{"formula": "freestanding (010)-oriented ZrO₂ thin film 2 cation layers thick, cut from the ferroelectric orthorhombic Pca2_1 phase", "case": "polar axis c, with 2 H2O taken up on each face per 27 Å² cell", "xc": "r²SCAN on r²SCAN+rVV10 geometries", "remark": "not checked against measurements", "E_form from bulk monoclinic P21/c and free molecular H₂O at 0 K [meV per cation]": -55.2, "bulk energy difference ΔE, parent phase minus monoclinic (P21/c) phase [meV per cation]": 50.0}
{"formula": "free-standing (-111) slab of monoclinic (P21/c) HfO₂ with 5 cation layers", "case": "with 2 H2O taken up on each face per 44 Å² cell", "xc": "r²SCAN+rVV10", "remark": "not checked against measurements", "E_form from bulk monoclinic P21/c and free molecular H₂O at 0 K [meV per cation]": 95.8}
{"formula": "free-standing (111) slab of monoclinic (P21/c) Hf₀.₅Zr₀.₅O₂ with 5 cation layers", "case": "Hf and Zr in alternate planes, with 5 H2O taken up on each face per 49 Å² cell", "xc": "one-shot HSE06 on r²SCAN+rVV10 orbitals and geometries", "remark": "not checked against measurements", "E_form from bulk monoclinic P21/c and free molecular H₂O at 0 K [meV per cation]": -87.3}